Simulation summary

## YScGaN3 in P3m1
GLLB-SC results
conduction-band effective mass: 0.42 m_0

## ordered HfS0.5Se1.5 in P3m1, +2.4% uniaxial strain parallel to [11-20]
PET-OMat-S+D3(BJ) (machine-learned potential) results
E(ε) − E(0): 4.783 meV per atom
applied uniaxial stress (σ > 0 for tension): 2.631 GPa

## ordered In0.5Ga0.5Se in R3m
PBE+D3 results
V/N: 27.3 Å^3/atom

## rock-salt SrS in Fm-3m, at 3 GPa
r2SCAN meta-GGA results
reciprocal of the direction-averaged inverse hole effective mass: 0.538 m_0
melting temperature Tm: 3161 K
experimental value: SrS (cubic, Fm-3m) at ambient pressure: melting point 2226 °C

## pyrophanite (MnTiO3) in R-3
DFT-LDA results
remark: not the ground state
net magnetic moment μ: 1.00 Bohr magnetons per atom

## wurtzite AlN in P63mc, -1% biaxial strain in the (10-10) plane
GW (G0W0@PBE) results
calculated E_gap: 5.73 eV
experimental value: unstrained AlN (2H, P63mc): band gap 6.2 eV (300 K)

## Ge11Sn in Cm
PET-OMAD-S (machine-learned potential) results
remark: without LO-TO splitting
top zone-centre optical mode: 278 cm-1

## GeSe, 2D slab, constrained to the GeS lattice
r2SCAN meta-GGA results
E_vac − E_VBM: 4.80 eV

## LuAg in Pm-3m
DFT (PBE) results
bulk modulus B: 74 GPa

## rhombohedral GeTe, (0001)-plane biaxial strain: +1.6%, cell clamped out of plane
HSE06@PBE results
calculated Eg (direct): 0.866 eV

## PbS in Cmcm
rev-vdW-DF2 results
remark: doubtful
conduction-band effective mass: 0.17 m_0
experimental value: PbS (Fm-3m): electron mass 0.1 m_e

## PtCu3As2 in P-4m2, shear strain of +3% between the [001] and [110] directions
DFT-LDA results
remark: doubtful
σ_shear: 0.281 GPa